Computed values

crystal; space group; system; functional; remark; result
tetragonal Mg4MnPd5; P4/mmm, No. 123; (110) slab, 4.3-Å-thick slab; r²SCAN; not the ground state; work function 4.00 eV
tetragonal BaPd2GaSb; P4/nmm, No. 129; -; v2-sregTM; -; density of states within about 0.2 eV of the Fermi level 0.640 states/eV per atom
monoclinic ordered Sn0.375Ge0.625Se0.625Te0.375; Pm, No. 6; neutral vacant tin site (next to 2 Se and 1 Te), supercell size: 32 atoms; HSEsol; -; "calculated widest gap near the Fermi level 0.484 eV; calculated gap between filled and empty levels 0.000 eV"
orthorhombic ordered Si0.5Sn0.5; Fmmm, No. 69; (001) slab, d_slab = 5.5 Å, hydrogen termination; rev-vdW-DF2; doubtful: it includes the strain energy of another functional's geometry; surface energy relative to the bulk and H2 molecules 0.875 J/m²
Sc2AlNbO7; Cm; -; HSE; -; formation energy -3.29 eV/atom
cubic PbS2; Pa-3, No. 205; (001) slab, 10.3-Å-thick slab; GGA-PBEsol; -; surface energy 0.21 J/m2
rhombohedral Sr3CaIrO6; R-3c, No. 167; chlorine dopant on an oxygen site, 1 out of 24; GGA-PBEsol; -; "net spin moment of the cell 2.972 μB; largest spin moment on one atom 0.469 μB"
IrNi2; I4/mmm; (001) surface, 5.1 Å film; r²SCAN; -; work function 4.87 eV